crystal & symmetry & case & functional & frequency of the lowest Γ-point optical mode (negative values denote imaginary frequencies) [cm⁻¹] \\
\hline
Ta9Sn2Pb & C2/m & -2.4% biaxial strain in the (100) plane & PET-OMAD-S (machine-learned potential) & 54.48 \\